First-principles data

Calculations on the reaction O-H* + O-Ge(OH)3* → (O)2Ge(OH)2* + H2O (condensation; following O-H* + GeCl4 → O-GeCl3* + HCl and then O-GeCl3* + H2O → O-GeCl2(OH)* + HCl and then O-GeCl2(OH)* + H2O → O-GeCl(OH)2* + HCl and then O-GeCl(OH)2* + H2O → O-Ge(OH)3* + HCl; the grafted Ge is bonded to one O of the surface) on amorphous SiO2 surface with 4.1 OH groups per square nanometer (1.45 nm² supercell) with HSE06-D3(BJ)//r²SCAN+rVV10 with a CCSD(T) cluster correction (remark: not checked against measurements; one patch of a glass that a learned potential made) yield an activation energy Ea of 0.75 eV.